DFT results

- Nb$_{4}$W$_{5}$ (space group No. 12): r2SCAN meta-GGA mean distance from the Nb site to its 8 nearest neighbours 2.804 Å
- NbPtSe$_{3}$Te (space group No. 8): r2SCAN+D3(BJ) mean distance from the Nb site to its 8 nearest neighbours 2.762 Å